PW91 run on BaCaSn2O6 (Fm-3m) finished: bulk elastic modulus = 145 GPa
SevenNet-l3i5 (machine-learned potential) run on YNi2Rh3 (Cmmm) finished: bulk elastic modulus = 173 GPa
PET-MAD-S 1.6 (machine-learned potential) run on MgZnH3F (Cm) finished: bulk elastic modulus = 65 GPa
MACE-MPA-0 (machine-learned potential) run on SbTaO4 (Pc) finished: bulk elastic modulus = 75 GPa
PET-OMat-S (machine-learned potential) run on PdNiGeSi (Pmn2_1) finished: bulk elastic modulus = 135 GPa
PBEsol run on WIrO4 (Cmmm) finished: bulk elastic modulus = 299 GPa
PBE run on OsPtO4 (Cmmm) finished: bulk elastic modulus = 240 GPa
PET-OMAD-S (machine-learned potential) run on ZrTa4C5 (R-3m) finished: bulk elastic modulus = 287 GPa
LDA run on MgCdHgZnTe4 (I-4) finished: bulk elastic modulus = 47 GPa
MACE-MPA-0 (machine-learned potential) run on CdHg3STe3 (Pmm2) finished: bulk elastic modulus = 37 GPa
PET-OMat-S (machine-learned potential) run on Ni2AlIn5 (P2/m) finished: bulk elastic modulus = 50 GPa
PBEsol run on LiGaSeS (Cm) finished: bulk elastic modulus = 40 GPa